formula & symmetry & theory & remark & result \\
\hline
CaMn2(P2O7)2 & No. 1 & r2SCAN+U and HSE06 & signs depend on the cell's orientation & piezoelectric strain coefficient (d31) 1.3 pC/N; piezoelectric strain coefficient (d32) -1.4 pC/N; piezoelectric strain coefficient (d33) -5.4 pC/N; piezoelectric strain coefficient (d34) -5.8 pC/N; piezoelectric strain coefficient (d35) 8.5 pC/N; piezoelectric strain coefficient (d36) 7.3 pC/N \\
SrLaMgTaO6 & No. 7 & r2SCAN meta-GGA & signs depend on the cell's orientation & piezoelectric strain coefficient (d31) 0.7 pC/N; piezoelectric strain coefficient (d32) -0.5 pC/N; piezoelectric strain coefficient (d33) -0.9 pC/N; piezoelectric strain coefficient (d35) -0.5 pC/N \\
Li2MnSnS4 & Pc & r2SCAN and HSE06 & signs depend on the cell's orientation & piezoelectric strain coefficient (d11) -7.5 pC/N; piezoelectric strain coefficient (d12) 3.5 pC/N; piezoelectric strain coefficient (d13) 4.5 pC/N; piezoelectric strain coefficient (d15) -0.8 pC/N; piezoelectric strain coefficient (d24) 0.4 pC/N; piezoelectric strain coefficient (d26) 9.3 pC/N \\
SrCaNiWO6 & No. 7 & r2SCAN+U and HSE06 & signs depend on the cell's orientation & piezoelectric strain coefficient (d31) 0.7 pC/N; piezoelectric strain coefficient (d32) -1.2 pC/N; piezoelectric strain coefficient (d33) 0.3 pC/N; piezoelectric strain coefficient (d35) -1.1 pC/N \\
ordered Hf0.875Ti0.125O2 & No. 1 & r2SCAN meta-GGA & signs depend on the cell's orientation & piezoelectric strain coefficient (d11) 4.9 pC/N; piezoelectric strain coefficient (d12) -6.9 pC/N; piezoelectric strain coefficient (d13) -8.3 pC/N; piezoelectric strain coefficient (d14) -10.5 pC/N; piezoelectric strain coefficient (d15) 7.8 pC/N; piezoelectric strain coefficient (d16) 0.0 pC/N \\
RuSbAs & No. 31 & r2SCAN meta-GGA & signs depend on the cell's orientation & piezoelectric strain coefficient (d15) 0.4 pC/N; piezoelectric strain coefficient (d24) 0.5 pC/N; piezoelectric strain coefficient (d31) -0.5 pC/N; piezoelectric strain coefficient (d32) -0.4 pC/N; piezoelectric strain coefficient (d33) 0.7 pC/N \\
irarsite (IrAsS) & No. 198 & r2SCAN meta-GGA & signs depend on the cell's orientation & piezoelectric strain coefficient (d14) -0.8 pC/N \\
TiV2O6 & No. 8 & r2SCAN+U and HSE06 & signs depend on the cell's orientation & piezoelectric strain coefficient (d11) 3.6 pC/N; piezoelectric strain coefficient (d12) -7.2 pC/N; piezoelectric strain coefficient (d13) 4.1 pC/N; piezoelectric strain coefficient (d15) -9.8 pC/N; piezoelectric strain coefficient (d24) 2.6 pC/N; piezoelectric strain coefficient (d26) -4.5 pC/N \\